Q: What does WC give for L12 Fe3Ni(111) surface (space group Pm-3m) (8.0 Å thin film) (remark: doubtful: it includes the strain energy of another functional's geometry)?
A: The surface energy is 2.6 J/m^2.

Q: What does HSE06 hybrid DFT give for the (010) surface of LaRu2B2 (space group Fddd) (9.1 Å film) (remark: doubtful: it includes the strain energy of another functional's geometry)?
A: The surface energy is 2.1 J/m^2.

Task: estimate the GGA-PBEsol result for YNiGeSi(001) surface (space group Cmcm) (8.0 Å thin film).
Answer: surface energy 1.4 J/m^2

Task: estimate the r²SCAN+SOC result for WPd3(100) surface (space group Pmmn) (6.8 Å thin film) (remark: doubtful: it includes the strain energy of another functional's geometry).
Answer: surface energy 2.0 J/m^2

Task: estimate the HSE06 hybrid DFT result for LaNi2GeSb(110) surface (space group P4/nmm) (6.4 Å thin film) (remark: doubtful: it includes the strain energy of another functional's geometry).
Answer: surface energy 1.3 J/m^2

Q: What does PET-OMat-S (machine-learned potential) give for La5Ag4Al(110) surface (space group P4/mmm) (10.6 Å thin film)?
A: The surface energy is 0.6 J/m^2.

Task: estimate the PET-MAD-S 1.6 (machine-learned potential) result for the (110) surface of HfZrO4 (space group I41/amd) (3.6 Å film).
Answer: surface energy 1.1 J/m^2

Task: estimate the r²SCAN+D3(BJ)-ATM+SOC result for Cs3Rb2CuSb2(10-10) surface (space group R-3m) (9.0 Å thin film) (remark: doubtful: the cells may differ in a second way, such as a distortion that only some of them made, so their differences needn't come from the stated change).
Answer: surface energy 0.4 J/m^2

Task: estimate the r2SCAN meta-GGA result for UHg2(10-10) surface (space group P6/mmm) (17.6 Å thin film).
Answer: surface energy 1.0 J/m^2

Task: estimate the r2SCAN meta-GGA result for La8Ir3(0001) surface (space group R-3) (12.2 Å thin film).
Answer: surface energy 0.8 J/m^2

Q: What does HSE03 give for RuRh2Pt(100) surface (space group I-4m2) (3.8 Å thin film) (remark: doubtful: it includes the strain energy of another functional's geometry)?
A: The surface energy is 2.6 J/m^2.

Task: estimate the HSE06 hybrid DFT result for ScNbCo2Sb2(100) surface (space group Pmn21) (10.5 Å thin film).
Answer: surface energy 1.9 J/m^2